First-principles data

[DFT (r2SCAN)] SrWON2 (Pna21), (010) surface: specific surface energy = 1.46 J/m2
[DFT (r2SCAN)] Ru2Al4Si (Pnma), (010) surface: specific surface energy = 1.60 J/m2
[r2SCAN+rVV10] r-boron nitride(11-26) surface: specific surface energy = 3.31 J/m2
[DFT (r2SCAN)] hexagonal Ta2CuZn3 intermetallic (No. 194), (0001) slab: specific surface energy = 2.27 J/m2
[r2SCAN+rVV10] triclinic ordered Rb2Te1.5S1.5(1-21) surface (No. 1): specific surface energy = 0.32 J/m2
[DFT (r2SCAN)] monoclinic Sc3SiSe2(131) surface (No. 15): specific surface energy = 0.67 J/m2
[DFT (r2SCAN)] rhombohedral TaMoNiBe3 intermetallic (No. 160), (10-11) slab, no spin: specific surface energy = 2.89 J/m2
[DFT (r2SCAN)] Zr8Tc (R32), (01-12) surface (remark: perhaps lowered by a distortion): specific surface energy = 1.58 J/m2
[DFT (r2SCAN)] orthorhombic BaMg2Bi2 intermetallic (No. 62), (100) slab: specific surface energy = 0.54 J/m2
[DFT (r2SCAN)] Cs3Hf3Ge3SbO16 (R3m), (10-11) surface (remark: may be polar): specific surface energy = 0.86 J/m2
[DFT (r2SCAN)] monoclinic Zn2CdRb2GeTe6(11-1) surface (No. 15): specific surface energy = 0.24 J/m2
[DFT (r2SCAN)] CdZnSbAs (P21/c), (111) surface: specific surface energy = 0.43 J/m2
[DFT (r2SCAN)] tetragonal rhodium tantalum oxide RhTaO4(100) surface (No. 109): specific surface energy = 1.24 J/m2
[DFT (r2SCAN)] ErMg2SeS2 (P-3m1), (10-13) surface: specific surface energy = 0.61 J/m2
[DFT (r2SCAN)] monoclinic BaSeF(11-3) surface (No. 12) (remark: perhaps lowered by a distortion): specific surface energy = 0.24 J/m2
[r2SCAN+rVV10] hexagonal Al2KGeAs(10-12) surface (No. 186): specific surface energy = 0.64 J/m2
[DFT (r2SCAN)] orthorhombic lead zirconium oxide(031) surface (No. 38): specific surface energy = 1.09 J/m2
[DFT (r2SCAN)] cubic platinum digermanide(331) surface (No. 225): specific surface energy = 0.76 J/m2
[DFT (r2SCAN)] pyrite-type iron diselenide(110) surface, no spin: specific surface energy = 1.25 J/m2
[r2SCAN+D4] monoclinic VAlTe2O8(100) surface (No. 14): specific surface energy = 0.26 J/m2
[r2SCAN+rVV10] orthorhombic ordered In0.2Al0.8N(100) surface (No. 36): specific surface energy = 2.38 J/m2
[DFT (r2SCAN)] K2Hf3O6(O2) (P-1), (001) surface: specific surface energy = 0.33 J/m2
[DFT (r2SCAN)] rhombohedral niobium molybdenum boride Nb3Mo2B12(01-18) surface (No. 166): specific surface energy = 2.65 J/m2
[DFT (r2SCAN)] Bi2Ti2O7 (Ima2), (100) surface: specific surface energy = 0.92 J/m2
[DFT (r2SCAN)] monoclinic strontium indium gallium arsenide Sr3In4Ga2As6(010) surface (No. 15): specific surface energy = 0.65 J/m2
[DFT (r2SCAN)] rhombohedral Ti3MgLa2Ba2O12(10-14) surface (No. 148): specific surface energy = 1.16 J/m2
[r2SCAN+rVV10] monoclinic AlSbB2O6(021) surface (No. 15): specific surface energy = 0.57 J/m2
[DFT (r2SCAN)] trigonal ZnCuScAsP(01-13) surface (No. 156): specific surface energy = 0.78 J/m2
[DFT-PBEsol] hexagonal Nb4BAs3(10-10) surface (No. 194): specific surface energy = 2.33 J/m2
[DFT (r2SCAN)] Co4Sn6Te3S3 (R3), (10-11) surface, no spin: specific surface energy = 0.72 J/m2
[DFT (r2SCAN)] tetragonal MgCoIn intermetallic (No. 131), (113) slab (remark: perhaps lowered by a distortion): specific surface energy = 1.19 J/m2
[DFT (r2SCAN)] Zn4Ga5Al3O16 (R-3m), (10-14) surface: specific surface energy = 1.39 J/m2